First-principles data

Task: estimate the r2SCAN meta-GGA result for Zn8TeSe7 (F-43m).
Answer: donor level depth EC − ED (hydrogenic model) 19.1 meV, hydrogenic donor radius 38.6 Å and static relative permittivity εr screening a point charge 9.7